Calculated properties

compound  space group  functional  lowest optical phonon at the zone centre (negative if imaginary) [cm⁻¹]
PdNb$_3$  Pm$\bar{3}$n  DFT-HSE06  61.84